Calculated properties

Formula, Symmetry, Functional, Remark, Relative energy vs. P4/mmm ordering [meV atom⁻¹]
Cd3SnTe4, "Imma, #74", TPSS, doubtful: it includes the strain energy of another functional's geometry, -8.024
HfNbC2, "Fd-3m, #227", DFT-r2SCAN, doubtful: it includes the strain energy of another functional's geometry, -16.44
TaNbC2, Fd-3m, DFT-r2SCAN, doubtful: it includes the strain energy of another functional's geometry, -2.601
CoNi3Si8, "Imma, #74", DFT-r2SCAN, -, -2.816
Nb2CN, "Imma, #74", PET-OMAD-S (machine-learned potential), -, -38.69
MgCdZn2O4, "Imm2, #44", PBE+D3, "doubtful: the cells may differ in a second way, such as a distortion that only some of them made, so their differences needn't come from the stated change", -1.446
TiCrN2, "Fd-3m, #227", DFT (LDA), doubtful: it includes the strain energy of another functional's geometry, 8.830
GaSc3N4, "I4/mmm, #139", DFT-PBE, -, 14.46